Computed values

[rev-vdW-DF2] Ru(cyclo[CCHCHCHCH]) adsorbed on Ru(0001) precovered with 3.9 N per nm², 1.02 nm² of surface per periodic cell (remark: the layer rearranges into a higher form than its reference, and a lower one may exist; the search may have missed a lower arrangement of the layer): shortest Ru_ads–Ru_surf distance = 2.62 Å, shortest C-Ru distance (adsorbate C, surface Ru) = 2.08 Å, longest Ru-C bond length in the adsorbate = 2.27 Å, longest C-C bond length in the adsorbate = 1.47 Å